Calculated properties

Crystal; Symmetry; Functional; Remark; Formation energy from the elements [eV atom⁻¹]
MgCuZn3O5; Imm2; r2SCAN meta-GGA; -; -1.6
SrCuZn2In; Imm2; r²SCAN+SOC; -; -0.2
Mg2Hg2ZnS5; Cm; DFT (PBEsol); -; -0.8
Na2ZnSnSTe3; Cm; HSE06 hybrid DFT; doubtful: it includes the strain energy of another functional's geometry; -0.7